Calculated properties

[r²SCAN+rVV10//rev-vdW-DF2] H2* + Br* → HBr* + H* on Al3Ti (110), Al-terminated surface (remark: not checked against measurements): Δ_rE for separately adsorbed species = 1.19 eV
[rev-vdW-DF2//r²SCAN+rVV10] pristine Ru(0001), reaction Ru(chd)(CO)3 → Ru(chd)(CO)2* + CO* (Ru(chd)(CO)3 = tricarbonyl(1,3-cyclohexadiene)ruthenium) at a full inhibitor layer of butanethiol (bound by BuSH → C4H9S* + ½ H2; 5.7 per nm²), less one molecule per cell,, cell footprint 1.57 nm² (remark: not checked against measurements; other bonds change too; the inhibitors move aside, over an unknown barrier): reaction energy with the products still adsorbed, referenced to the separated reactants = -0.91 eV
[RPBE//r²SCAN+rVV10] TiC (100), bare, reaction HfCl4 → HfCl3* + Cl*, cell footprint 1.21 nm² (remark: not checked against measurements): reaction energy with the products still adsorbed, referenced to the separated reactants = 0.46 eV
[r²SCAN+rVV10] pristine Pt(111), reaction RuCp2 → C10H9Ru* + H* (by C-H scission; RuCp2 = bis(cyclopentadienyl)ruthenium), cell footprint 1.07 nm² (remark: not checked against measurements; its electronic state is in doubt): reaction energy with the products still adsorbed, referenced to the separated reactants = -2.06 eV
[optB88-vdW//rev-vdW-DF2] reaction Rh(Me-amd)(CO)2* → Rh(CO)2* + Me-amd* on Rh(111), Me-amd: N,N'-dimethylacetamidinate (remark: this method puts whole depositions too far uphill): Δ_rE for separately adsorbed species = -0.09 eV
[RPBE//r²SCAN+rVV10] TiN (100), bare, reaction W(CO)6 → W(CO)5* + CO*, cell footprint 1.16 nm² (remark: not checked against measurements): reaction energy with the products still adsorbed, referenced to the separated reactants = 0.67 eV
[r²SCAN+rVV10] pristine Mo(110), reaction MoCl5 → MoCl4* + Cl* at a full inhibitor layer of butanal (bound by butanal → C4H7O* + ½ H2; 5.9 per nm²), less one molecule per cell,, cell footprint 1.54 nm² (remark: not checked against measurements; other bonds change too; the inhibitors move aside, over an unknown barrier): reaction energy with the products still adsorbed, referenced to the separated reactants = -2.86 eV
[optB88-vdW//r²SCAN+rVV10] model Ru native oxide: disordered RuO2 overlayer on Ru(0001), 3.8 OH per nm², reaction BuSH → SBu* + H* (by S-H scission; BuSH = butanethiol), cell footprint 1.57 nm² (remark: not checked against measurements; its electronic state is in doubt; one patch of a glass that a learned potential made): reaction energy with the products still adsorbed, referenced to the separated reactants = -1.47 eV
[optB88-vdW//rev-vdW-DF2] the reaction CH3N(C)CH2CH2N(C)CH3* → CH3N(C)CH2CH2N(C)CH2* + H* on Al/Co-terminated CoAl(110) (remark: not checked against measurements): Δ_rE for separately adsorbed species = 0.45 eV
[RPBE//rev-vdW-DF2] dissociation of adsorbed SiHI2 into adsorbed SiHI and adsorbed I on the Si-terminated (021) surface of C49-TiSi2 (indexed with a < c < b) (remark: not checked against measurements; the surface itself rearranges): Δ_rE for separately adsorbed species = -0.98 eV
[r²SCAN+rVV10] pristine Cu(111), reaction MoCl5 → MoCl4* + Cl*, cell footprint 0.88 nm² (remark: not checked against measurements): reaction energy with the products still adsorbed, referenced to the separated reactants = -4.16 eV
[rev-vdW-DF2] SiCl(CH3)2(a) → SiClCH3(a) + CH3(a) on the nickel (111) surface (remark: not checked against measurements): Δ_rE for separately adsorbed species = -0.07 eV
[rev-vdW-DF2] reaction Al(Me-amd)(C2H5)* → Al(Me-amd)* + C2H5* on Al-terminated θ-CuAl2(001), Me-amd: N,N'-dimethylacetamidinate (remark: this method puts whole depositions too far uphill): Δ_rE for separately adsorbed species = 0.31 eV
[r²SCAN+rVV10] otherwise clean Ge(001)-2×1, with one B atom as the first atom's partner in its dimer, reaction Cl* + H* → HCl(g) (recombinative desorption) at neighbouring atoms of two dimers in one row (Ge-Cl and Ge-H), 2.56 nm² cell (remark: not checked against measurements): reaction energy ΔE_r to the isolated products = 1.80 eV, ΔE_rxn (adsorbed products, before desorption) = 1.56 eV, energy of desorption of the gaseous product = 0.24 eV
[HSE06-D3(BJ)//r²SCAN+rVV10] amorphous SiO2 with 4.1 OH per nm², reaction O-H* + Ru(EtCp)2 → O-Ru(EtCp)* + EtCpH (Ru(EtCp)2 = bis(ethylcyclopentadienyl)ruthenium) at a full inhibitor layer of (3-aminopropyl)triethoxysilane (bound by APTES + H* → SiC7H18NO2* + C2H6O; 1.4 per nm²), 1.45 nm² cell (remark: not checked against measurements; one patch of a glass that a learned potential made; the separated products may be too high; the slab has a lower form): reaction energy from the separated reactants to the separated products = 1.80 eV
[ωB97M-V//r²SCAN+rVV10] a-Ta2O5 with a surface OH coverage of 4.7 per nm², reaction O-H* + Hf(NMe2)4 → O-Hf(NMe2)3* + HNMe2 (Hf(NMe2)4 = tetrakis(dimethylamido)hafnium) at a full inhibitor layer of trimethoxy(propyl)silane (bound by Si(nPr)(OMe)3 + H* → SiC5H13O2* + CH4O; 1.6 per nm²), less one molecule per cell,, cell footprint 1.27 nm² (remark: not checked against measurements; one patch of a glass that a learned potential made; the slab has a lower form): reaction energy with the products still adsorbed, referenced to the separated reactants = -2.92 eV, reaction energy from the separated reactants to the separated products = -1.84 eV